Calculated properties

adsorbed AlH$_3$(N(CH$_3$)$_3$) on IrAl(110) with mixed Al/Ir termination and a precoverage of 2.9 CH$_2$CHCH$_2$ per nm², 1.02 nm² surface supercell
functional: r2SCAN+rVV10//rev-vdW-DF2
remark: the same calculation in rev-vdW-DF2 missed its lab check on clean surfaces; a bond is so stretched that an adsorbate may be little more than its pieces; it may split as it lands
shift in adsorption energy vs. the clean surface (positive if weaker): 0.64 eV

MoCp(CO)2(NO) adsorbed on Mo(110) precovered with 4.6 NH per nm², 1.75 nm² cell
functional: RPBE//rev-vdW-DF2
remark: the same calculation in rev-vdW-DF2 missed its lab check on clean surfaces; an adsorbed state may be short-lived; it may split as it lands
shift in adsorption energy vs. the clean surface (positive if weaker): 0.93 eV

Ru(acac)2(CO)2 adsorbed on Al-terminated RuAl(100) precovered with 14.9 Al per nm², 1.61 nm² cell, acac: acetylacetonate
functional: rev-vdW-DF2
remark: this method missed its lab check on clean surfaces; the program warned about an electronic state; an adsorbed state may be short-lived; the layer is metastable; the clean surface was searched harder than the layer; it binds differently on the clean surface
shift in adsorption energy vs. the clean surface (positive if weaker): 3.01 eV

Ir(CH$_2$CHCH$_2$)$_3$* on NH-precovered Ir(111), 3.7 NH nm⁻², 1.61 nm² surface supercell
functional: RPBE//rev-vdW-DF2
remark: the same calculation in rev-vdW-DF2 missed its lab check on clean surfaces; the layer rearranges into a lower form than its reference; the search may have missed a lower arrangement of the layer; it binds differently on the clean surface
shift in adsorption energy vs. the clean surface (positive if weaker): 0.64 eV

SiH$_2$I adsorbed on the Si-terminated NbSi$_2$(10$\bar{1}$2) surface precovered with 13.7 Si atoms/nm², 1.53 nm² surface supercell
functional: r2SCAN+rVV10//rev-vdW-DF2
remark: the same calculation in rev-vdW-DF2 missed its lab check on clean surfaces; a bond is so stretched that an adsorbate may be little more than its pieces; the layer has a lower arrangement that the search missed; the clean surface was searched harder than the layer
shift in adsorption energy vs. the clean surface (positive if weaker): 0.38 eV

N2H4 adsorbed on Rh(211) precovered with 1.7 hfac per nm², 1.78 nm² cell, hfac: hexafluoroacetylacetonate
functional: rev-vdW-DF2
remark: this method missed its lab check on clean surfaces; the layer rearranges into a higher form than its reference, and a lower one may exist; the layer has a lower arrangement that the search missed; the search may have missed a lower arrangement of the layer; the clean surface's cell may differ in width
shift in adsorption energy vs. the clean surface (positive if weaker): -0.61 eV

CO$_2$ on Ni-terminated δ-Ni$_2$Si(100) (b < a < c setting) with 5.7 CO nm⁻² preadsorbed, 1.05 nm² surface supercell
functional: RPBE//rev-vdW-DF2
remark: the same calculation in rev-vdW-DF2 missed its lab check on clean surfaces; it binds differently on the clean surface
shift in adsorption energy vs. the clean surface (positive if weaker): -0.06 eV

SiH2Cl adsorbed on Si-terminated tetragonal MoSi2(112) precovered with 6.5 Br per nm², 1.24 nm² cell
functional: optB88-vdW//rev-vdW-DF2
remark: the same calculation in rev-vdW-DF2 missed its lab check on clean surfaces; the surface itself rearranges; the layer rearranges into a higher form than its reference, and a lower one may exist; an adsorbed state may be short-lived; the layer has a lower arrangement that the search missed
shift in adsorption energy vs. the clean surface (positive if weaker): 0.80 eV

SiH$_3$/CoSi(100) (Co/Si termination, Cp precoverage 1.9 nm⁻²), 1.56 nm² surface supercell
functional: rev-vdW-DF2
remark: this method missed its lab check on clean surfaces; the clean surface's cell may differ in width
shift in adsorption energy vs. the clean surface (positive if weaker): -0.08 eV

SiH$_3$SiH$_2$SiH$_2$ on NiSi(111) (Ni/Si termination) precovered by 1,4-diisopropyl-1,4-diazabutadiene at 0.6 per nm², 1.54 nm² cell, iPr-dad: 1,4-diisopropyl-1,4-diazabutadiene
functional: rev-vdW-DF2
remark: this method missed its lab check on clean surfaces; the clean surface's cell may differ in width
shift in adsorption energy vs. the clean surface (positive if weaker): -0.09 eV

H atom on Ru(10$\bar{1}$5) precovered with 2.4 N,N′-dimethylacetamidinate (Me-amd) groups per nm², 1.69 nm² cell, Me-amd: N,N'-dimethylacetamidinate
functional: rev-vdW-DF2
remark: this method missed its lab check on clean surfaces; the clean surface's cell may differ in width
shift in adsorption energy vs. the clean surface (positive if weaker): 0.05 eV

Cu(hfac)(vtms) adsorbed on Al-terminated θ-CuAl2(001) precovered with 1.6 hfac per nm², 1.83 nm² cell, hfac: hexafluoroacetylacetonate, vtms: vinyltrimethylsilane, SiC5H12
functional: optB88-vdW//rev-vdW-DF2
remark: the same calculation in rev-vdW-DF2 missed its lab check on clean surfaces; the surface itself rearranges; the layer rearranges into a higher form than its reference, and a lower one may exist; it may split as it lands; it binds differently on the clean surface
shift in adsorption energy vs. the clean surface (positive if weaker): 0.69 eV

H$_2$ adsorbed on the mixed aluminum/scandium-terminated (111) face of Al$_3$Sc already covered with 8.6 chlorine atoms per square nanometer, 1.16 nm² surface supercell
functional: RPBE//rev-vdW-DF2
remark: the same calculation in rev-vdW-DF2 missed its lab check on clean surfaces; it binds differently on the clean surface
shift in adsorption energy vs. the clean surface (positive if weaker): 0.11 eV

Al(CH$_3$)$_2$Cl adsorbed on Al-terminated Al$_3$Ti(110) precovered with 6.4 I per nm², 1.4 nm² surface supercell
functional: r2SCAN+rVV10//rev-vdW-DF2
remark: the same calculation in rev-vdW-DF2 missed its lab check on clean surfaces; the surface itself rearranges; the layer rearranges into a lower form than its reference; an adsorbed state may be short-lived; an adsorbate has partly split; it binds differently on the clean surface
shift in adsorption energy vs. the clean surface (positive if weaker): 0.51 eV

AlH(CH$_3$) on NiAl(110) (Al/Ni termination) precovered by 1,4-diisopropyl-1,4-diazabutadiene at 1.2 per nm², 1.64 nm² cell, iPr-dad: 1,4-diisopropyl-1,4-diazabutadiene
functional: optB88-vdW//rev-vdW-DF2
remark: the same calculation in rev-vdW-DF2 missed its lab check on clean surfaces; the clean surface's cell may differ in width
shift in adsorption energy vs. the clean surface (positive if weaker): -0.04 eV

Ti(N(CH3)2)2Cl2 adsorbed on Al-terminated γ-TiAl(110) precovered with 7.3 CH3 per nm², 1.37 nm² surface supercell
functional: RPBE//rev-vdW-DF2
remark: the same calculation in rev-vdW-DF2 missed its lab check on clean surfaces; the surface itself rearranges; the layer rearranges into a lower form than its reference; an adsorbed state may be short-lived; it binds differently on the clean surface
shift in adsorption energy vs. the clean surface (positive if weaker): 0.91 eV